First-principles data

PBE run on Ti2P (P31m), Se_P defect (site 2 of 2), on 1 of 9 sublattice sites (remark: doubtful) finished: D(E) averaged from about 0.4 eV below to about 0.4 eV above EF = 0.798 states/eV per atom